Simulation summary

According to LDA, LaSeO3Cl in P21/m has a lowest q = 0 optical phonon frequency ν_opt (minus sign if imaginary) of 25.04 cm^-1.

At the PET-OMat-S (machine-learned potential) level, SrCuSn in P4/nmm shows a lowest q = 0 optical phonon frequency ν_opt (minus sign if imaginary) of 30.21 cm^-1.